C21H14O2S (space group P21)
functional: r²SCAN+rVV10
energy above the convex hull: 199 meV per atom
energy of cohesion: 5.41 eV/atom
theoretical density: 1.44 g cm⁻³

TaMnPt2 (space group I4/mmm)
functional: r2SCAN meta-GGA
density of states at the Fermi energy including spin-orbit interaction: 0.33 per eV per atom
SOC-corrected cohesive energy: 5.94 eV/atom

AcHfIrO6 (space group P312)
functional: r²SCAN shifted to the HSE06 gap
static refractive index n(0): 2.30
electronic contribution to the dielectric constant: 5.30
refractive index n (λ = 589 nm): 2.21
zero-frequency electronic birefringence Δn(0): 0.228
birefringence at 589 nm: 0.938
threshold energy for direct absorption of 1 per micrometer: 1.68 eV

ZrCoPdZn (space group F-43m)
functional: r2SCAN meta-GGA
Co–Zn nearest-neighbor distance: 2.71 Å
Zr–Co nearest-neighbor distance: 2.71 Å
Zr–Pd nearest-neighbor distance: 2.71 Å

C8H10N4Se2 (space group C2/c)
functional: r²SCAN+rVV10
46 component of the elastic stiffness tensor in Voigt notation: 0.7 GPa

Sr3RhAg2 (space group Pnma)
functional: r2SCAN meta-GGA
average Bader charge of Sr: 1.28 e
average Bader charge of Rh: -1.36 e
average Bader charge of Ag: -1.23 e

LaBi2F11 (space group Ibam)
functional: r2SCAN meta-GGA
solar absorptivity of the opaque material: 73 %
VLT (10 nm film): 98 %
width of the energy range where the principal components of Re ε differ in sign: 0.90 eV
avg. Im ε_inter for λ from 800 to 2500 nm: 5.3

Na2Pb3PuSe6 (space group C2/m)
functional: r²SCAN+rVV10
hole mass mh at 7 degrees from [101]: 0.40 mₑ
hole mass mh at 7 degrees from [10−1]: 1.2 mₑ
hole mass along the b-axis: 2.5 mₑ

Cs2Au3Tl (space group Pmma)
functional: r2SCAN meta-GGA
ε2 at 3 eV excluding the intraband (Drude) term: 7.2
ε2 at 5 eV excluding the intraband (Drude) term: 3.6

Eu2LuNbO6 (space group P21/c)
functional: r²SCAN+U
mean combined spin moment of each Eu atom and the polarization it induces: 6.99 μ_B

TiTaIrPt (space group I-4m2), Mössbauer signal from 193Ir nuclei
functional: r2SCAN meta-GGA
Ir isomer shift δ (vs. Ir metal): 0.99 mm/s

YZrTaN3 (space group P21/m)
functional: r2SCAN meta-GGA
ε2 at 3 eV excluding the intraband (Drude) term: 7.3
ε2 at 5 eV excluding the intraband (Drude) term: 7.4

BaMn2TiSi2O10 (space group P21/m)
functional: r²SCAN+U
width of the fully spin-polarized energy window below the VBM: 0.69 eV
conduction band edge splitting ΔEc between spin channels: 2.81 eV

ordered Mg0.8Zn0.2Pd (space group P4/mmm)
functional: r2SCAN meta-GGA
average Bader volume of Mg: 5.5 Å^3
average Bader volume of Pd: 23.9 Å^3
average Bader volume of Zn: 11.5 Å^3

Sn3AsTe2 (space group C2/c)
functional: r²SCAN+rVV10
n(Sn 5s) per atom summed over filled states: 1.8
Sn 5s-band center vs. EF (occupied states): -6.33 eV
n(Sn 5p) per atom summed over filled states: 2.0
n(As 4s) per atom summed over filled states: 1.7
As 4s-band center vs. EF (occupied states): -10.67 eV
n(As 4p) per atom summed over filled states: 3.6

Hf3Zn2Al4 (space group C2/m)
functional: r2SCAN meta-GGA
average Bader charge of Hf: 1.09 e
average Bader charge of Zn: -1.45 e
average Bader charge of Al: -0.09 e

Rb2TcOCl5 (space group I4mm)
functional: r²SCAN+rVV10
n(Cl 3p) per atom summed over filled states: 5.5
occupied Cl 3p band centre relative to the VBM: -2.70 eV

ScPd8Ga2 (space group C2/m)
functional: r2SCAN meta-GGA
free-carrier plasma frequency: 4.06 eV
√⟨v_F²⟩: 4.99 ×10⁵ m/s
ρ0 × λ: 16.3 ×10⁻¹⁶ Ω m²
ωp,min: 3.57 eV
plasma frequency along the direction where it is highest: 4.40 eV
best-axis ρλ: 14.8 ×10⁻¹⁶ Ω m²

MgZn3Al (space group P21/m)
functional: r2SCAN meta-GGA
n(Zn 3d) per atom summed over filled states: 10
Zn 3d-band center vs. EF (occupied states): -8.04 eV
n(Al 3p) per atom summed over filled states: 3.2
Al 3p-band center vs. EF (occupied states): -3.82 eV

Mn6Ni16P7 (space group Fm-3m)
functional: r2SCAN meta-GGA
remark: metallic, and in good metals electrons carry most of the heat
bulk-to-shear modulus ratio: 1.94
longitudinal wave speed cL: 6.60 km s⁻¹
transverse acoustic velocity: 3.64 km s⁻¹
average speed of sound: 4.06 km s⁻¹
ΘD: 540 K
theoretical minimum κL: 1.5 W m⁻¹ K⁻¹

CaMg7Al5 (space group Imm2)
functional: r2SCAN meta-GGA
Ca-3d N(EF) per eV per Ca atom: 0.44
Al-3p N(EF) per eV per Al atom: 0.37

Pd2Au3In (space group Fddd)
functional: r2SCAN meta-GGA
density of states at the Fermi energy including spin-orbit interaction: 0.31 per eV per atom

C24H24Cu2N6O12 (space group P-1)
functional: r²SCAN+rVV10 shifted to the HSE06 gap
threshold energy for direct absorption of 1 per micrometer: 3.93 eV
calculated E_onset − Eg: 0.04 eV
threshold energy for direct absorption of 10 per micrometer: 5.17 eV
α_dir(589 nm): 0.00 per μm
photovoltaic efficiency limit of a 0.5 μm film from direct optical transitions: 0.0 %

Sc5HfRu6 (space group Immm)
functional: r2SCAN meta-GGA
R at λ = 450 nm: 40 %
R at λ = 550 nm: 44 %
R at λ = 633 nm: 34 %
R at λ = 650 nm: 32 %